Computed values

Calculations on Cu4O3(O2) (P-4m2) with PBEsol yield a formation energy of -0.5 eV per atom.
With r2SCAN, we obtain for Ba6Ge2O (P21/c) a density of 4.80 g/cm³, an energy above competing phases of 59 meV/atom and a cohesive energy of 3.53 eV/atom.
Calculations on Cs2UO4 (Pbam, no. 55) with r²SCAN+rVV10 yield a shear modulus of 21 GPa and a Young's modulus of 55 GPa.
Calculations on the (100) surface of HfTi3N4 (Pm-3m) (sites: 1) with RPA, on RPBE's structures yield an adsorption energy of H in the RPA of -0.15 eV.
Calculations on Ca3Y4F18 (I-43m, no. 217) with r2SCAN yield a density of 4.37 g/cm³, an energy above competing phases of 70 meV/atom and a cohesive energy of 5.87 eV/atom.
With r2SCAN, we obtain for Cd(OH)F (P212121, no. 19) a shear modulus of 27 GPa and a Young's modulus of 73 GPa.
With r2SCAN, we obtain for Cr3SnC6SbTe2 (P3m1, no. 156) a formation energy of -0.1 eV per atom.
With r2SCAN, we obtain for ZrAs2O5 (C2/c) a formation energy of -2.2 eV per atom.
With HSE06, we obtain for Bi8In3RuTa3WO28 (P1, no. 1) a formation energy of -1.7 eV per atom.
With r²SCAN+rVV10, we obtain for BaB2Se6 (Cmce, no. 64) a formation energy of -0.7 eV per atom.
Calculations on Ba2HoInTe5 (Cmc21, no. 36) with r²SCAN+rVV10 yield a formation energy of -1.6 eV per atom.
With r²SCAN+rVV10, we obtain for NaTi5O4 (R3m, no. 160) (remark: the magnetic order is undecided) a magnetic moment of 0.1 μB per atom.
Calculations on the (11-1) surface of (SF6)(F2) (C2/m) with r²SCAN+rVV10 yield a surface energy of 0.1 J/m².
With PBEsol, we obtain for LiTaAl2 (P4/mmm, no. 123) a bulk modulus of 93 GPa.
With r²SCAN+rVV10, we obtain for Cs2GeSe3 (Cmce, no. 64) a formation energy of -1.0 eV per atom.
With derived from HSE06, and from the study of doping limits (r²SCAN, against HSE06's band edges), we obtain for AgZn6AlTe2S6 (Cm, no. 8) a span between the two doping limits of 0.20 eV.
Calculations on β-FeMoO4 with r²SCAN+U+rVV10 yield a density of 4.39 g/cm³ and an energy above competing phases of 40 meV/atom. Experimentally, it has a density of 4.368 g/cm³ (β (MnMoO4 type, monoclinic), X-ray density).
Calculations on Co2TaSbO6 (P-3, no. 147) with r²SCAN+U+rVV10 yield a shear modulus of 37 GPa and a Young's modulus of 92 GPa.
With PBEsol, we obtain for Y5AlSi6O21 (C2) a volume of 12 Å³ per atom.
Calculations on the (301) surface of BaMg4Si2 (P42/mnm) with r2SCAN yield a work function of 3.0 eV.
Calculations on Cs2CuSbO4 (P21/m, no. 11) with r2SCAN yield a density of 4.69 g/cm³, an energy above competing phases of 54 meV/atom and a cohesive energy of 3.83 eV/atom.
Calculations on InSnAsO6 (P-31c) with r²SCAN+rVV10 yield a bulk modulus of 185 GPa.
With r²SCAN+rVV10, we obtain for KNaNi2Rh2AlSi3 (P4mm) a density of 4.77 g/cm³, an energy above competing phases of 134 meV/atom, a cohesive energy of 4.64 eV/atom and a states at Fermi level of 0.43 per eV per atom.
With r2SCAN, we obtain for the (-111) Co9Ga8Sb2 surface (P-1, no. 2) a work function of 4.6 eV.
Calculations on Mn3Ge (I4mm, no. 107) with r2SCAN yield a volume of 14 Å³ per atom.
Calculations on CsHf12B16Bi7 (P3m1) with r2SCAN yield a density of 10.19 g/cm³, an energy above competing phases of 42 meV/atom, a cohesive energy of 6.09 eV/atom and a states at Fermi level of 0.18 per eV per atom.
Calculations on NaAlHfO4 (Pnma, no. 62) (start: r²SCAN) with G0W0 from r²SCAN yield a least direct gap by G0W0 from r2SCAN of 7.12 eV and an excess of the least direct gap over the band gap by G0W0 from r2SCAN of 0.07 eV.
Calculations on NiCr3Ru4(BO3)8 (P1, no. 1) with r2SCAN yield a density of 5.08 g/cm³, an energy above competing phases of 37 meV/atom, a cohesive energy of 6.01 eV/atom and a states at Fermi level of 0.14 per eV per atom.
Calculations on Ti30WMo6N39 (P-31m) with r2SCAN yield a bulk modulus of 289 GPa.
Calculations on LiGe6(BF4)N6F6 (P21) with r2SCAN yield an electronic permittivity by r2SCAN of 2.76.
With r2SCAN, we obtain for ThMgCo2 (Pmma, no. 51) a magnetic moment of 0.7 μB per atom.
With r2SCAN, we obtain for Y3Pt5Se (P4/nmm, no. 129) a volume of 20 Å³ per atom.